Computed values

CeCr2Al20 (space group Fd-3m, no. 227) by r²SCAN (remark: metallic, and in good metals electrons carry most of the heat) → Pugh's ratio B/G 1.40, longitudinal sound velocity 7.21 km/s, S-wave velocity VS 4.36 km/s, mean acoustic wave velocity 4.82 km/s, Debye temperature 568 K, amorphous limit of the lattice thermal conductivity 1.4 W/(m K)